{"formula": "trigonal Hf3S3Se2Te", "sg": "P3m1", "case": "+2.25% biaxial strain in the (0001) plane, other dimensions held", "xc": "r²SCAN+D3(BJ)", "energy relative to the unstrained cell [meV/atom]": 11.19, "mean in-plane stress, positive in tension [GPa]": 3.082}
{"formula": "gallium(III) nitride", "case": "+2.25% shear strain between [11-20] and [1-100]", "xc": "DFT-LDA", "energy relative to the unstrained cell [meV/atom]": 1.990, "shear stress [GPa]": 2.569}
{"formula": "rhombohedral InKCl3", "sg": "R3", "case": "+1% biaxial strain in the (0001) plane, other dimensions held", "xc": "DFT (PBEsol)", "energy relative to the unstrained cell [meV/atom]": 0.920, "mean in-plane stress, positive in tension [GPa]": 0.466}
{"formula": "SiC", "sg": "Imm2", "case": "-1.5% biaxial strain in the (001) plane", "xc": "DFT (PBEsol)", "energy relative to the unstrained cell [meV/atom]": 8.130, "mean in-plane stress, positive in tension [GPa]": -7.790}
{"formula": "cadmium telluride", "case": "+4.5% shear strain between [001] and [110]", "xc": "PET-OMat-S (machine-learned potential)", "energy relative to the unstrained cell [meV/atom]": 4.234, "shear stress [GPa]": 0.849}
{"formula": "Ir2SnPb3", "sg": "Pn-3m", "case": "+3% shear strain between [001] and [110]", "xc": "HSE06 hybrid DFT", "energy relative to the unstrained cell [meV/atom]": 0.132, "shear stress [GPa]": 0.524}
{"formula": "orthorhombic bismuth metasilicate", "sg": "Cmc21", "case": "-1% uniaxial strain along [100]", "xc": "DFT (PBEsol)", "energy relative to the unstrained cell [meV/atom]": 0.421, "uniaxial stress, positive in tension [GPa]": -0.972}
{"formula": "trigonal CuLaS2", "sg": "P3m1", "case": "+0.75% shear strain between [0001] and [1-100]", "xc": "MACE-MPA-0 (machine-learned potential)", "energy relative to the unstrained cell [meV/atom]": 0.078, "shear stress [GPa]": 0.141}
{"formula": "tetragonal Bi2Na2O2SSe", "sg": "P4mm", "case": "-1.5% uniaxial strain along [001]", "xc": "BLYP", "energy relative to the unstrained cell [meV/atom]": 1.124, "uniaxial stress, positive in tension [GPa]": -1.032}
{"formula": "orthorhombic ScSbO4", "sg": "Cmmm", "case": "-0.8% uniaxial strain along [010]", "xc": "r2SCAN meta-GGA", "energy relative to the unstrained cell [meV/atom]": 0.855, "uniaxial stress, positive in tension [GPa]": -2.503}
{"formula": "orthorhombic Al4P2AsSb", "sg": "Amm2", "case": "+1.5% biaxial strain in the (001) plane", "xc": "GFN1-xTB (tight binding)", "energy relative to the unstrained cell [meV/atom]": 2.615, "mean in-plane stress, positive in tension [GPa]": 1.244}
{"formula": "rhombohedral Mg2SeTe", "sg": "R3m", "case": "-2.4% biaxial strain in the (0001) plane", "xc": "vdW-DF-cx", "energy relative to the unstrained cell [meV/atom]": 8.090, "mean in-plane stress, positive in tension [GPa]": -1.797}
{"formula": "orthorhombic AlGa2ScN4", "sg": "Amm2", "case": "+1.5% uniaxial strain along [100], other dimensions held", "xc": "mBEEF", "energy relative to the unstrained cell [meV/atom]": 2.702, "uniaxial stress, positive in tension [GPa]": 5.295}
{"formula": "tetragonal AuAgRh2Hf8", "sg": "I4/mmm", "case": "-2% biaxial strain in the (110) plane", "xc": "PET-MAD-S 1.6 (machine-learned potential)", "energy relative to the unstrained cell [meV/atom]": 6.773, "mean in-plane stress, positive in tension [GPa]": -2.834}
{"formula": "4H-elemental silver", "sg": "P63/mmc", "case": "+1% biaxial strain in the (0001) plane", "xc": "HSE06 hybrid DFT", "remark": "doubtful", "energy relative to the unstrained cell [meV/atom]": 1.782}
{"formula": "monoclinic GaIn3As3Sb", "sg": "Pm", "case": "-0.75% uniaxial strain along [001]", "xc": "PET-OMat-S (machine-learned potential)", "energy relative to the unstrained cell [meV/atom]": 0.346, "uniaxial stress, positive in tension [GPa]": -0.494}
{"formula": "wurtzite ZnSe", "sg": "P63mc", "case": "-4.5% biaxial strain in the (10-10) plane", "xc": "PBEsol+D3(BJ)", "energy relative to the unstrained cell [meV/atom]": 33.34, "mean in-plane stress, positive in tension [GPa]": -5.532}
{"formula": "rhombohedral Se4O9", "sg": "R-3", "case": "-3% biaxial strain in the (0001) plane", "xc": "DFT-LDA", "energy relative to the unstrained cell [meV/atom]": 15.61, "mean in-plane stress, positive in tension [GPa]": -7.497}
{"formula": "rhombohedral SnPb4S4Se", "sg": "R-3m", "case": "+2% biaxial strain in the (0001) plane, other dimensions held", "xc": "DFT (PBEsol)", "energy relative to the unstrained cell [meV/atom]": 7.981, "mean in-plane stress, positive in tension [GPa]": 2.381}
{"formula": "BeZnSTe", "sg": "R3m", "case": "+1.6% uniaxial strain along [0001]", "xc": "r2SCAN meta-GGA", "energy relative to the unstrained cell [meV/atom]": 2.064, "uniaxial stress, positive in tension [GPa]": 1.976}
{"formula": "InN", "sg": "F-43m", "case": "+1.2% uniaxial strain along [111]", "xc": "DFT-LDA", "energy relative to the unstrained cell [meV/atom]": 1.363, "uniaxial stress, positive in tension [GPa]": 2.558}
{"formula": "wurtzite indium(III) antimonide", "case": "+1.8% shear strain between [1-100] and [0001]", "xc": "DFT (PBEsol)", "energy relative to the unstrained cell [meV/atom]": 0.560, "shear stress [GPa]": 0.288}
{"formula": "orthorhombic AgYSSe", "sg": "Cmm2", "case": "+0.75% uniaxial strain along [010]", "xc": "r2SCAN meta-GGA", "energy relative to the unstrained cell [meV/atom]": 0.360, "uniaxial stress, positive in tension [GPa]": 0.662}
{"formula": "orthorhombic AlIn3As2Sb2", "sg": "Pmm2", "case": "+3% uniaxial strain along [010]", "xc": "r2SCAN meta-GGA", "energy relative to the unstrained cell [meV/atom]": 6.041, "uniaxial stress, positive in tension [GPa]": 2.111}